Relaxed structures from a DFT study of these cases:
- an O vacancy with added 2 H near the interface of amorphous HfO2 on amorphous SiO2
- an O vacancy near the interface of amorphous HfO2 on amorphous SiO2

They can include metastable forms and reference structures, such as a clean host or a free molecule. Learned potentials proposed many of the starting structures, and made any amorphous part.

A periodic cell (H2Hf40O149Si35, charge +1, net moment 1 μB), relaxed in r2SCAN:
226
Lattice="11 0 0 0 11 0 0 0 24.3671" pbc="T T T"
O 7.027 3.674 0.099
Si 7.992 2.361 0.198
Hf 8.029 7.34 0.171
Hf 3.328 10.753 0.221
O 1.193 3.252 0.591
O 0.87 8.691 0.708
O 7.024 1.244 0.929
Hf 4.338 7.582 0.883
O 9.296 2.775 1.121
Hf 10.579 4.575 1.161
O 6.244 8.021 1.216
O 1.663 0.244 1.323
O 9.034 8.7 1.428
Hf 7.246 10.079 1.449
O 8.709 5.823 1.539
Hf 10.822 10.413 1.476
O 3.992 0.9 1.882
O 3.513 9.292 1.852
O 8.97 0.111 2.057
Hf 2.232 2.093 2.084
O 0.642 5.827 2.299
O 4.127 3.379 2.529
O 3.424 6.704 2.459
Hf 5.636 1.967 2.707
O 0.111 1.291 2.946
O 5.846 10.807 2.928
O 7.364 2.995 3.014
O 0.16 9.109 3.075
Hf 9.209 1.853 3.157
Hf 7.9 4.953 3.239
Hf 1.569 7.577 3.164
O 9.797 4.082 3.27
O 7.475 9.062 3.285
O 1.451 3.39 3.44
Hf 9.298 8.245 3.43
Hf 3.717 10.457 3.475
O 5.979 5.485 3.64
Hf 4.008 5.101 3.659
O 2.522 0.985 3.936
O 8.127 0.548 4.441
Hf 0.367 4.923 4.371
O 8.307 6.64 4.379
O 10.873 7.04 4.404
O 2.765 8.718 4.409
O 5.331 1.709 4.639
O 2.164 5.953 4.577
Hf 6.677 10.067 4.77
Hf 1.121 1.911 5.048
O 9.974 2.252 5.232
O 4.689 10.169 5.192
O 3.908 3.906 5.329
O 9.242 9.079 5.329
O 7.612 4.396 5.528
O 4.463 6.322 5.508
O 6.138 8.193 5.532
Hf 6.54 6.208 5.732
O 0.308 0.116 5.841
O 1.293 3.834 5.851
Hf 4.044 8.365 6.018
Hf 9.243 0.226 6.094
O 10.137 5.224 6.072
Hf 9.866 7.245 6.239
Hf 4.487 2.237 6.371
O 2.479 1.658 6.648
Hf 2.77 5.165 6.562
H 7.395 10.43 6.601
Hf 9.027 3.528 6.663
O 8.236 1.671 7.129
O 8.048 6.847 7.064
O 0.514 7.995 7.099
O 2.796 9.742 7.333
O 3.23 7.047 7.438
O 5.034 0.581 7.505
Hf 0.806 10.032 7.461
O 5.905 3 7.671
H 6.106 9.06 7.681
O 9.728 10.284 7.84
O 5.182 8.832 7.86
O 10.921 3.067 8.005
O 3.424 3.752 7.956
O 1.274 5.498 7.999
O 5.835 5.867 8.07
Hf 6.722 1.211 8.527
Hf 1.781 2.299 8.501
O 8.732 4.293 8.541
O 0.823 0.548 8.783
Hf 1.747 7.363 8.787
Hf 7.82 6.157 8.963
Hf 3.989 10.47 8.954
Hf 10.813 4.674 9.231
O 9.836 6.566 9.188
Hf 5.069 4.14 9.262
Hf 4.925 7.421 9.449
O 3.352 1.355 9.477
O 0.555 8.9 9.489
O 3.279 8.566 9.595
O 8.469 1.576 9.725
O 6.982 7.802 9.697
O 5.961 10.608 9.651
Hf 9.822 0.004 9.789
O 3.784 5.875 9.946
O 5.971 2.373 10.126
O 1.359 3.541 10.255
O 6.795 4.869 10.262
O 1.101 6.251 10.464
Hf 7.965 3.236 10.742
O 9.238 9.352 10.836
Hf 10.494 7.739 10.869
Hf 7.172 9.504 10.945
O 3.953 3.708 11.028
O 9.87 3.882 10.972
O 10.721 0.966 11.225
O 5.167 8.405 11.296
O 3.854 10.648 11.28
Hf 4.164 1.727 11.431
Hf 2.555 5.104 11.524
O 8.984 6.688 11.774
Hf 0.257 2.661 11.919
O 7.39 0.066 12.097
Si 4.232 9.383 12.218
O 2.347 1.931 12.346
O 0.482 7.778 12.544
O 7.804 2.616 12.561
O 5.418 1.62 12.916
O 7.335 8.291 12.922
O 1.081 4.399 13.004
O 3.502 5.986 13.002
O 2.987 8.756 13.029
Si 7.001 1.292 13.073
Si 8.437 7.093 13.224
O 5.288 9.824 13.4
O 0.33 1.99 13.813
Si 1.847 1.478 13.868
O 7.742 5.889 14.046
O 1.982 10.908 14.009
Si 0.129 7.599 14.102
Si 6.242 8.726 14.108
O 9.522 7.792 14.206
O 9.693 4.233 14.279
Si 4.368 6.119 14.359
O 5.423 7.369 14.354
Si 2.333 9.401 14.381
Si 0.29 4.6 14.474
O 7.449 0.939 14.582
O 5.09 4.676 14.576
O 0.506 6.174 14.728
O 2.822 2.214 14.9
O 0.985 8.699 14.9
Si 8.418 4.847 15.104
O 7.123 9.399 15.282
O 3.405 9.348 15.582
O 7.25 3.878 15.704
O 3.538 6.387 15.741
Si 7.694 10.877 15.756
O 0.719 3.901 15.862
Si 5.634 3.965 15.938
O 4.995 2.5 16.233
O 9.236 10.935 16.276
Si 3.449 2.05 16.383
O 9.072 5.612 16.368
O 3.181 0.563 16.919
O 0.359 1.44 16.882
O 6.827 0.288 17.045
Si 3.384 9.984 17.067
Si 0.943 2.957 17.153
O 5.087 4.855 17.196
Si 4.275 6.272 17.192
O 2.55 2.961 17.379
O 5.456 7.354 17.418
Si 10.053 0.665 17.484
O 4.788 9.806 17.767
Si 8.986 5.762 17.969
O 2.359 9.162 18.011
Si 6.185 10.396 18.208
O 9.189 1.809 18.269
O 3.177 6.59 18.339
O 7.732 6.615 18.394
O 0.219 3.462 18.517
O 10.302 6.521 18.505
Si 6.502 7.564 18.635
O 7.058 9.086 18.59
O 10.422 10.586 18.641
O 8.764 4.337 18.683
Si 9.725 3.119 19.071
Si 2.622 7.948 19.067
O 5.985 0.319 19.496
O 1.255 7.613 19.796
Si 10.714 7.22 19.896
O 5.884 7.157 20.079
Si 9.9 10.187 20.13
O 3.645 8.436 20.243
O 9.879 8.575 20.227
O 8.428 10.773 20.431
Si 7.03 0.529 20.689
O 9.679 2.922 20.693
O 7.218 2.113 20.836
O 10.505 6.159 21.115
Si 4.708 7.569 21.108
O 10.877 10.849 21.252
Si 8.371 2.882 21.653
O 3.924 6.278 21.7
O 7.806 4.344 22.043
O 6.341 10.956 22.024
O 5.406 8.473 22.287
O 0.952 1.843 22.647
Si 0.389 0.304 22.704
O 5.186 4.215 22.679
Si 10.64 6.556 22.68
O 0.996 7.499 22.716
O 2.57 4.096 22.779
Si 3.855 5.132 22.864
Si 6.146 9.722 23.008
O 1.695 10.263 23.04
O 8.576 2.068 23.065
Si 6.668 4.62 23.175
O 9.385 7.418 23.151
Si 1.953 2.79 23.523
O 6.737 6.145 23.625
Si 1.58 8.658 23.637
O 10.734 5.302 23.721
O 7.517 9.335 23.79
O 10.428 0.003 23.946
O 3.193 8.607 23.854
O 3.087 1.79 24.119
O 3.894 5.903 24.278
O 5.288 10.278 24.292

A periodic cell (H2Hf40O149Si35), relaxed in r2SCAN:
226
Lattice="11 0 0 0 11 0 0 0 24.3671" pbc="T T T"
O 7.045 3.627 0.107
Si 8.026 2.325 0.212
Hf 8.035 7.319 0.22
Hf 3.338 10.75 0.214
O 1.217 3.239 0.594
O 0.864 8.701 0.71
O 7.052 1.207 0.927
Hf 4.341 7.577 0.872
O 9.328 2.732 1.133
Hf 10.58 4.555 1.179
O 6.247 8.025 1.24
O 1.668 0.264 1.321
O 8.707 5.752 1.52
O 9.023 8.65 1.496
Hf 7.265 10.061 1.498
Hf 10.845 10.411 1.512
O 3.551 9.297 1.816
O 4.007 0.895 1.871
O 8.984 0.086 2.086
Hf 2.263 2.098 2.102
O 0.628 5.8 2.315
O 3.418 6.694 2.434
O 4.129 3.372 2.531
Hf 5.652 1.95 2.699
O 5.869 10.812 2.935
O 0.105 1.232 3.014
O 7.375 2.983 3.002
O 0.183 9.096 3.098
Hf 9.22 1.832 3.201
Hf 1.585 7.555 3.21
O 9.794 4.051 3.288
Hf 7.902 4.943 3.251
O 1.433 3.364 3.437
O 7.506 9.099 3.368
Hf 9.323 8.281 3.532
Hf 3.717 10.43 3.472
O 5.987 5.508 3.616
Hf 4.026 5.112 3.655
O 2.538 0.978 3.931
Hf 0.363 4.886 4.387
O 8.333 6.635 4.371
O 10.892 7.012 4.45
O 2.797 8.711 4.363
O 8.178 0.541 4.494
O 5.398 1.723 4.635
O 2.17 5.928 4.563
Hf 6.678 10.099 4.849
Hf 1.141 1.88 5.086
O 4.694 10.192 5.174
O 9.959 2.256 5.287
O 3.958 3.93 5.322
O 7.566 4.389 5.515
O 4.454 6.358 5.499
O 9.349 9.062 5.457
O 6.176 8.216 5.554
Hf 6.519 6.246 5.735
O 1.314 3.814 5.846
O 0.322 0.156 5.978
O 10.122 5.153 6.091
Hf 4.084 8.425 6.106
Hf 9.248 0.283 6.194
Hf 9.901 7.18 6.296
Hf 4.561 2.259 6.362
Hf 2.793 5.18 6.545
O 2.581 1.703 6.595
H 7.509 10.392 6.604
Hf 8.925 3.512 6.671
O 8.05 6.829 7.046
O 0.533 7.961 7.137
O 2.731 9.697 7.101
O 8.134 1.677 7.155
O 5.065 0.571 7.465
O 3.253 7.009 7.497
Hf 0.79 9.983 7.578
O 5.893 3.02 7.743
O 3.426 3.802 7.94
O 5.021 8.956 7.894
O 1.258 5.457 7.954
O 5.823 5.898 8.014
O 10.994 2.926 8.074
O 9.865 10.639 8.101
Hf 1.926 2.301 8.488
O 8.722 4.289 8.56
Hf 6.605 1.217 8.652
O 1.688 0.305 8.785
Hf 1.711 7.292 8.831
Hf 3.747 10.51 8.806
Hf 7.777 6.21 8.95
O 9.819 6.544 9.106
Hf 10.831 4.618 9.188
Hf 4.827 7.503 9.229
H 7.665 10.416 9.247
Hf 5.028 4.157 9.318
O 3.648 1.616 9.423
O 0.47 8.827 9.492
O 3.105 8.609 9.567
O 8.405 1.695 9.725
O 6.89 7.841 9.664
O 3.705 5.897 9.931
Hf 9.462 0.007 10.034
O 5.622 10.856 9.965
O 6.043 2.498 10.207
O 1.445 3.538 10.24
O 6.76 4.961 10.252
O 1.016 6.175 10.456
Hf 7.985 3.369 10.715
Hf 10.413 7.692 10.823
O 9.03 9.169 10.791
O 9.948 3.852 10.938
Hf 6.898 9.48 10.91
O 10.873 0.946 10.954
O 4.009 3.717 11.118
O 5.007 8.42 11.169
Hf 4.266 1.645 11.366
O 3.531 10.669 11.354
Hf 2.571 5.078 11.492
O 8.948 6.534 11.737
Hf 0.335 2.614 11.832
O 7.767 0.08 11.863
Si 4.084 9.383 12.13
O 2.411 1.939 12.329
O 7.944 2.627 12.513
O 0.438 7.802 12.491
O 5.624 1.444 12.775
O 7.26 8.198 12.805
Si 7.219 1.23 12.907
O 1.022 4.352 12.982
O 3.419 5.959 13.038
O 2.996 8.684 13.097
Si 8.386 7.026 13.15
O 5.344 9.797 13.167
O 0.325 1.881 13.702
Si 1.867 1.442 13.806
O 7.678 5.874 14.04
Si 0.077 7.598 14.038
Si 6.199 8.681 13.992
O 2.016 10.877 14.009
O 9.46 7.773 14.116
O 9.637 4.228 14.301
O 5.343 7.376 14.314
O 7.641 0.811 14.412
Si 0.239 4.593 14.428
Si 4.306 6.111 14.364
Si 2.303 9.366 14.402
O 5.052 4.681 14.594
O 0.448 6.171 14.675
O 2.782 2.184 14.894
O 0.924 8.687 14.874
Si 8.366 4.851 15.109
O 7.095 9.342 15.16
O 3.354 9.316 15.629
Si 7.701 10.801 15.648
O 7.213 3.863 15.711
O 0.679 3.878 15.811
O 3.522 6.391 15.773
Si 5.598 3.961 15.947
O 4.947 2.503 16.238
O 9.192 10.828 16.309
Si 3.405 2.036 16.375
O 8.986 5.651 16.374
O 6.723 0.254 16.847
O 0.294 1.415 16.829
O 3.176 0.552 16.939
Si 0.882 2.932 17.101
Si 3.357 9.973 17.104
O 5.073 4.849 17.218
Si 4.299 6.287 17.2
O 2.484 2.938 17.36
O 5.52 7.338 17.367
Si 10.018 0.619 17.47
O 4.761 9.78 17.815
Si 8.954 5.747 17.98
O 2.335 9.177 18.073
Si 6.187 10.413 18.104
O 9.13 1.759 18.24
O 3.246 6.638 18.376
O 0.149 3.429 18.464
O 10.3 6.452 18.52
O 7.755 6.633 18.497
O 7.099 9.121 18.471
O 8.7 4.298 18.638
Si 6.524 7.608 18.608
O 10.452 10.587 18.647
Si 9.663 3.08 19.033
Si 2.622 7.957 19.117
O 6.074 0.378 19.37
O 1.254 7.543 19.797
Si 10.707 7.177 19.902
O 5.864 7.279 20.048
Si 9.924 10.169 20.129
O 9.896 8.556 20.202
O 3.595 8.453 20.331
O 8.45 10.755 20.41
Si 7.041 0.492 20.642
O 9.637 2.893 20.655
O 7.194 2.068 20.885
O 10.483 6.143 21.138
Si 4.702 7.572 21.132
O 10.877 10.827 21.269
Si 8.362 2.853 21.664
O 3.961 6.228 21.659
O 6.311 10.825 21.906
O 7.802 4.316 22.052
O 5.412 8.393 22.359
Si 0.383 0.295 22.726
O 0.941 1.836 22.654
O 5.195 4.186 22.703
Si 10.63 6.546 22.704
O 0.977 7.503 22.718
O 2.575 4.079 22.763
Si 3.864 5.11 22.853
Si 6.159 9.685 23.01
O 1.693 10.26 23.042
O 8.608 2.047 23.07
Si 6.678 4.591 23.204
O 9.372 7.401 23.178
Si 1.961 2.776 23.523
Si 1.573 8.658 23.642
O 10.746 5.289 23.733
O 6.746 6.11 23.67
O 3.184 8.594 23.843
O 7.525 9.328 23.811
O 10.428 10.99 23.969
O 3.108 1.775 24.082
O 5.285 10.299 24.244
O 3.887 5.904 24.25

A periodic cell (H2Hf40O149Si35), relaxed in r2SCAN:
226
Lattice="11 0 0 0 11 0 0 0 24.3671" pbc="T T T"
O 7.047 3.699 0.089
Hf 8.021 7.368 0.109
Si 8.009 2.369 0.179
Hf 3.276 10.742 0.254
O 0.761 8.666 0.546
O 1.177 3.257 0.596
O 7.023 1.24 0.861
Hf 4.301 7.578 0.94
O 9.309 2.787 1.09
Hf 10.585 4.629 1.154
O 6.221 8.02 1.205
O 1.563 0.21 1.325
O 8.689 5.771 1.317
O 9.041 8.672 1.423
Hf 7.282 10.112 1.425
Hf 10.763 10.28 1.361
O 3.896 0.88 1.912
O 3.458 9.274 1.876
O 9.012 0.141 2.016
Hf 2.135 2.078 2.125
O 0.574 5.892 2.365
O 4.098 3.345 2.5
O 3.371 6.701 2.516
Hf 5.602 1.951 2.66
O 5.837 10.835 2.817
O 7.356 2.934 2.95
O 0.168 1.485 2.989
Hf 7.82 4.92 2.972
O 0.167 9.052 3.049
O 9.743 4.2 3.149
Hf 9.248 1.878 3.189
Hf 1.576 7.539 3.331
O 7.561 9.169 3.267
O 1.54 3.515 3.466
O 5.895 5.429 3.482
Hf 9.315 8.239 3.509
Hf 3.606 10.442 3.515
Hf 3.925 5.028 3.653
O 2.474 0.997 3.984
O 8.194 6.605 4.072
Hf 0.267 4.905 4.448
O 8.291 0.56 4.503
O 2.7 8.775 4.511
O 5.388 1.684 4.617
O 10.833 7.045 4.579
O 2.128 5.954 4.657
Hf 6.627 10.186 4.654
Hf 1.085 2.023 5.072
O 10.086 2.738 5.093
O 4.661 10.219 5.159
O 3.935 3.893 5.345
O 7.553 4.418 5.398
O 6.17 8.27 5.364
O 4.52 6.336 5.516
Hf 6.591 6.288 5.466
O 9.213 8.941 5.464
O 0.083 0.319 5.766
O 1.337 3.89 5.913
Hf 4.19 8.415 6.139
O 10.121 5.275 6.198
Hf 4.529 2.214 6.364
H 7.175 10.438 6.416
Hf 8.986 10.96 6.386
Hf 8.921 3.594 6.548
Hf 9.953 7.277 6.512
O 2.485 1.605 6.643
Hf 2.817 5.199 6.597
O 8.27 1.726 7.048
O 7.984 6.769 6.977
O 0.683 8.135 7.148
Hf 0.986 10.216 7.148
O 2.927 9.808 7.287
O 5.102 0.566 7.503
O 3.273 7.056 7.498
O 5.944 2.983 7.65
O 10.056 10.058 7.846
O 5.184 8.8 7.891
O 3.454 3.722 7.962
O 1.299 5.566 7.994
H 7.909 10.607 8.02
O 0.052 3.015 8.064
O 5.796 5.798 8.193
Hf 6.809 1.136 8.474
Hf 1.895 2.293 8.522
O 8.786 4.241 8.518
O 0.983 0.467 8.702
Hf 1.748 7.451 8.834
Hf 7.775 6.078 8.904
Hf 4.096 10.39 8.93
O 9.832 6.624 8.972
Hf 10.852 4.657 9.154
Hf 5.133 4.086 9.28
Hf 4.931 7.417 9.323
O 3.462 1.335 9.477
O 3.241 8.591 9.636
O 8.589 1.303 9.726
O 0.53 8.929 9.726
O 6.073 10.553 9.721
O 6.984 7.676 9.765
Hf 10.171 10.824 9.77
O 3.739 5.881 9.962
O 6.068 2.289 10.115
O 6.901 4.725 10.249
O 1.449 3.565 10.268
O 1.015 6.232 10.454
Hf 8.064 3.067 10.659
O 9.105 9.307 10.658
Hf 10.429 7.658 10.843
O 9.931 3.812 10.91
O 4.03 3.684 11.042
Hf 7.092 9.379 11.017
O 10.975 0.903 11.158
O 5.144 8.363 11.279
O 3.881 10.629 11.299
Hf 4.238 1.691 11.419
Hf 2.603 5.094 11.464
O 8.92 6.615 11.763
Hf 0.331 2.656 11.88
Si 4.192 9.328 12.198
O 7.439 10.904 12.198
O 2.422 1.93 12.353
O 7.936 2.474 12.497
O 0.37 7.787 12.538
O 5.507 1.577 12.899
O 7.263 8.186 12.943
O 1.068 4.375 12.992
O 3.502 5.93 13.025
O 2.928 8.703 12.987
Si 7.076 1.209 13.067
Si 8.379 6.993 13.219
O 5.239 9.736 13.41
Si 1.873 1.449 13.839
O 0.357 1.964 13.772
O 7.697 5.783 14.038
O 1.968 10.873 13.97
Si 0.058 7.568 14.094
Si 6.198 8.663 14.14
O 9.444 7.707 14.217
O 9.688 4.176 14.293
Si 2.277 9.358 14.335
Si 4.347 6.046 14.389
O 5.4 7.305 14.44
Si 0.285 4.568 14.452
O 7.474 0.927 14.61
O 5.077 4.604 14.608
O 0.474 6.149 14.708
O 2.832 2.155 14.908
O 0.92 8.681 14.874
Si 8.403 4.774 15.106
O 7.108 9.372 15.275
O 3.354 9.293 15.533
O 7.247 3.803 15.728
Si 7.727 10.833 15.748
O 0.74 3.883 15.844
O 3.507 6.293 15.773
Si 5.63 3.89 15.961
O 9.285 10.879 16.229
O 4.994 2.423 16.266
Si 3.441 1.985 16.392
O 9.048 5.574 16.354
O 3.135 0.501 16.923
O 0.368 1.419 16.852
Si 3.388 9.923 17.015
O 6.934 0.233 17.088
Si 0.949 2.934 17.131
O 5.092 4.786 17.223
Si 4.238 6.178 17.224
Si 10.067 0.633 17.445
O 2.553 2.919 17.379
O 5.375 7.299 17.491
O 4.84 9.793 17.618
Si 8.958 5.73 17.951
O 2.413 9.077 17.982
O 9.2 1.78 18.226
Si 6.198 10.344 18.195
O 3.124 6.47 18.366
O 7.68 6.552 18.365
O 0.217 3.439 18.492
O 10.257 6.52 18.479
O 7.013 9.016 18.635
O 10.425 10.557 18.608
O 8.758 4.303 18.665
Si 6.461 7.494 18.673
Si 9.724 3.085 19.042
Si 2.619 7.87 19.053
O 5.952 0.268 19.477
O 1.225 7.605 19.754
Si 10.685 7.211 19.871
O 5.887 7.071 20.129
Si 9.894 10.182 20.099
O 3.653 8.366 20.213
O 9.861 8.571 20.207
O 8.417 10.769 20.388
Si 7.011 0.512 20.658
O 9.668 2.889 20.662
O 7.205 2.098 20.785
O 10.476 6.145 21.081
Si 4.702 7.533 21.131
O 10.884 10.86 21.196
Si 8.353 2.867 21.617
O 3.903 6.269 21.751
O 7.785 4.329 21.999
O 6.332 10.964 22.004
O 5.384 8.494 22.264
O 0.933 1.852 22.634
Si 10.658 6.567 22.642
O 1.017 7.512 22.587
Si 0.389 0.306 22.658
O 5.182 4.203 22.696
O 2.572 4.084 22.805
Si 3.852 5.117 22.91
O 8.56 2.07 23.031
Si 6.104 9.745 23.001
O 1.705 10.271 22.984
O 9.403 7.436 23.112
Si 6.673 4.629 23.152
Si 1.934 2.78 23.538
O 6.736 6.168 23.546
Si 1.577 8.654 23.546
O 10.806 5.341 23.694
O 7.488 9.361 23.771
O 3.167 8.585 23.869
O 10.396 10.98 23.864
O 3.05 1.755 24.114
O 3.904 5.884 24.327
O 5.229 10.3 24.26

A periodic cell (H2Hf40O149Si35), relaxed in r2SCAN:
226
Lattice="11 0 0 0 11 0 0 0 24.3671" pbc="T T T"
O 7.021 3.649 0.077
Si 7.989 2.335 0.182
Hf 8.031 7.319 0.17
Hf 3.323 10.729 0.214
O 1.206 3.209 0.6
O 0.802 8.691 0.61
O 7.021 1.212 0.902
Hf 4.327 7.564 0.899
O 9.298 2.75 1.094
Hf 10.584 4.556 1.144
O 6.24 7.992 1.236
O 1.649 0.208 1.283
O 9.026 8.663 1.434
Hf 10.812 10.367 1.444
O 8.719 5.78 1.508
Hf 7.248 10.054 1.473
O 3.492 9.252 1.847
O 3.972 0.862 1.884
O 8.97 0.089 2.037
Hf 2.2 2.029 2.112
O 0.657 5.747 2.309
O 4.124 3.344 2.541
O 3.422 6.668 2.472
Hf 5.629 1.932 2.709
O 0.118 1.249 2.904
O 5.843 10.782 2.925
O 7.364 2.963 2.976
O 0.186 9.036 3.036
Hf 9.229 1.832 3.145
Hf 7.894 4.919 3.21
Hf 1.604 7.524 3.248
O 9.795 4.035 3.252
O 7.524 9.087 3.323
Hf 9.318 8.202 3.438
O 1.462 3.311 3.503
Hf 3.71 10.389 3.493
O 5.987 5.469 3.602
Hf 4.031 5.068 3.668
O 2.519 0.916 3.934
O 8.313 6.599 4.341
O 8.15 0.561 4.439
Hf 0.363 4.828 4.381
O 10.884 6.96 4.405
O 2.784 8.681 4.431
O 2.163 5.873 4.592
O 5.39 1.712 4.651
Hf 6.674 10.078 4.809
Hf 1.171 1.838 5.113
O 10 2.227 5.248
O 4.696 10.175 5.201
O 3.926 3.893 5.333
O 9.355 9.028 5.33
O 7.576 4.351 5.494
O 4.492 6.312 5.514
O 6.176 8.194 5.504
Hf 6.548 6.229 5.716
O 0.384 0.055 5.851
O 1.271 3.759 5.939
Hf 9.321 0.15 6.039
O 10.125 5.133 6.058
Hf 4.125 8.392 6.148
Hf 9.922 7.184 6.248
Hf 4.591 2.252 6.404
Hf 2.772 5.142 6.55
H 7.52 10.399 6.531
O 2.585 1.676 6.64
Hf 8.944 3.516 6.653
O 8.073 6.858 7.02
O 0.568 7.873 7.089
O 8.447 1.561 7.314
O 2.822 9.79 7.269
O 3.156 7 7.386
O 5.132 0.619 7.513
Hf 0.829 9.893 7.53
O 6.009 3.055 7.709
O 9.833 10.317 7.837
O 3.502 3.76 7.948
O 5.109 8.839 7.91
O 1.274 5.323 8.052
O 5.857 5.922 8.055
O 10.781 2.78 8.312
Hf 1.884 2.355 8.491
O 8.794 4.426 8.454
O 0.983 0.55 8.7
Hf 6.722 1.264 8.701
Hf 7.844 6.256 8.933
Hf 1.84 7.224 8.895
Hf 4 10.422 8.892
Hf 9.887 0.905 9.188
O 9.864 6.624 9.159
Hf 5.072 4.213 9.277
Hf 10.776 4.697 9.306
H 8.083 10.873 9.253
O 3.386 1.392 9.435
Hf 4.988 7.514 9.407
O 0.684 8.796 9.419
O 3.259 8.568 9.627
O 7.038 7.896 9.685
O 8.339 2.097 9.786
O 5.879 10.733 9.774
O 3.706 5.949 9.894
O 5.898 2.485 10.226
O 1.358 3.536 10.292
O 6.753 5.037 10.284
O 1.036 6.17 10.508
Hf 10.448 7.906 10.796
O 9.22 9.406 10.777
Hf 7.275 9.624 10.893
O 10.59 1.101 10.983
Hf 7.879 3.511 11.009
O 3.926 3.755 11.022
O 9.85 3.976 11.076
O 5.212 8.483 11.269
O 3.769 10.675 11.298
Hf 4.16 1.731 11.391
Hf 2.531 5.107 11.526
O 8.988 6.694 11.716
Hf 0.248 2.65 11.906
O 7.38 0.158 12.117
Si 4.237 9.415 12.19
O 2.321 1.938 12.314
O 0.459 7.864 12.483
O 7.668 2.718 12.748
O 7.337 8.336 12.875
O 5.331 1.61 12.951
O 1.069 4.368 13.028
O 3.481 6 13.002
O 3.022 8.727 13.019
Si 6.916 1.32 13.13
Si 8.435 7.122 13.15
O 5.275 9.85 13.405
Si 1.846 1.456 13.827
O 0.3 1.881 13.759
O 7.739 5.899 13.966
Si 0.117 7.641 14.031
O 2.067 10.9 13.993
Si 6.242 8.742 14.066
O 9.508 7.806 14.159
O 9.683 4.253 14.305
Si 4.367 6.142 14.336
O 5.439 7.374 14.321
Si 2.357 9.379 14.354
Si 0.279 4.636 14.468
O 7.364 0.937 14.633
O 5.083 4.694 14.556
O 0.496 6.214 14.674
O 2.773 2.23 14.88
O 0.981 8.719 14.858
Si 8.391 4.894 15.076
O 7.115 9.382 15.272
O 3.396 9.306 15.588
O 7.237 3.919 15.696
O 3.553 6.411 15.729
Si 7.666 10.855 15.766
O 0.702 3.926 15.859
Si 5.619 3.974 15.912
O 4.984 2.503 16.185
Si 3.44 2.046 16.34
O 8.997 5.711 16.338
O 9.219 10.927 16.257
O 0.347 1.437 16.85
O 3.21 0.554 16.881
O 6.825 0.244 17.082
Si 0.938 2.952 17.127
Si 3.378 9.973 17.053
O 5.055 4.838 17.184
Si 4.286 6.278 17.175
O 2.544 2.943 17.355
O 5.508 7.314 17.405
Si 10.045 0.655 17.456
O 4.772 9.764 17.773
Si 8.98 5.775 17.945
O 2.341 9.189 18.02
Si 6.163 10.358 18.233
O 9.184 1.794 18.25
O 3.196 6.625 18.321
O 0.226 3.438 18.506
O 10.313 6.51 18.475
O 7.757 6.602 18.5
O 8.776 4.318 18.596
O 7.039 9.058 18.634
O 10.418 10.577 18.616
Si 6.5 7.531 18.663
Si 9.723 3.109 19.039
Si 2.616 7.965 19.061
O 5.951 0.282 19.521
O 1.25 7.597 19.775
Si 10.708 7.208 19.875
O 5.833 7.117 20.08
Si 9.897 10.183 20.106
O 9.88 8.569 20.202
O 3.622 8.442 20.257
O 8.421 10.765 20.405
Si 7.022 0.508 20.691
O 9.655 2.931 20.66
O 7.204 2.095 20.818
O 10.489 6.146 21.09
Si 4.678 7.559 21.118
O 10.869 10.852 21.225
Si 8.356 2.873 21.633
O 3.889 6.274 21.714
O 7.787 4.333 22.021
O 6.362 10.939 22.042
O 5.404 8.464 22.277
O 0.948 1.836 22.635
Si 0.39 0.294 22.683
O 5.176 4.211 22.665
Si 10.648 6.535 22.66
O 1.004 7.48 22.657
O 2.565 4.077 22.788
Si 3.841 5.119 22.873
O 8.57 2.058 23.039
Si 6.148 9.7 23.018
O 1.7 10.252 22.987
O 9.389 7.383 23.148
Si 6.66 4.606 23.166
Si 1.96 2.758 23.527
O 6.733 6.129 23.619
Si 1.573 8.648 23.583
O 10.764 5.282 23.698
O 3.179 8.583 23.845
O 7.516 9.301 23.795
O 10.424 10.996 23.919
O 3.103 1.744 24.073
O 3.892 5.883 24.287
O 5.283 10.242 24.297
